First-principles data

r2SCAN meta-GGA gives Th3PaC4 [Cm] a bulk elastic modulus of 99 GPa.
r2SCAN meta-GGA predicts that the Mo3Sb2O12 (210) surface [Pbcn] has a surface energy γ of 0.3 J/m2.
r2SCAN meta-GGA gives the Na3Cu4O8 (20-1) surface [P-1] (slab: large) a meta-GGA (r2SCAN) adsorption energy for *F of 1.65 eV.
r2SCAN meta-GGA predicts that the Pd13Si2 (012) surface [P-1] has a surface energy γ of 1.5 J/m2.
HSE06 hybrid DFT predicts that Ti8Ge16O47Te [P1] has a calculated band gap E_g of 2.6 eV.
r2SCAN meta-GGA gives the (031) surface of Pd5Cu2Ga [Pbam] a surface energy γ of 1.6 J/m2.
HSE06+D3 predicts that SiAsS [P222_1] has a calculated minimum direct band gap of 2.92 eV, a calculated E_gap with SO coupling of 2.73 eV, a calculated density of 3.48 g/cm3 and a decomposition energy ΔE_d (compound minus competing phases) of 5 meV/atom.
DD-r2SCANH with spin-orbit coupling gives MgZn5Ga3Sb3N12 [Pc] a calculated band gap E_g of 2.5 eV.